| formula | space group | system | functional | remark | average displacement of first-nearest-neighbor atoms away from the defect site [angstrom] | maximum host-atom displacement [angstrom] |
|---|---|---|---|---|---|---|
| TiZr₂C₂ | #12 | neutral point defect v_Ti, 30 atoms/cell | r2SCAN | - | 0.127 | 0.164 |
| Ga₃InSb₄ | #6 | neutral point defect v_Sb (site 1 of 4), 32 atoms/cell | r2SCAN | - | -0.249 | 0.677 |
| PtIrBaO₆ | #149 | neutral point defect v_O, 27 atoms/cell | r2SCAN | - | -0.079 | 0.363 |
| HgCd₆Se₇ | #160 | neutral point defect v_Cd (site 1 of 6), 42 atoms/cell | r2SCAN | - | -0.189 | 0.290 |
| Al₃Ga₂PAs₄ | #160 | neutral point defect Al_P, 70 atoms/cell | HSE06 | - | 0.148 | 0.344 |
| Co₆MoTi | #123 | neutral point defect v_Ti, 32 atoms/cell | PBEsol | - | -0.064 | 0.105 |
| Sc2FeAl4Si2 | I4/mmm | neutral Sc vacancy, 36-atom cell | r2SCAN | - | -0.035 | 0.097 |
| Bi₃AsSe₂ | #15 | neutral point defect v_Se (site 2 of 2), 36 atoms/cell | r2SCAN | doubtful: the cells may differ in a second way, such as a distortion that only some of them made, so their differences needn't come from the stated change | -0.453 | 1.441 |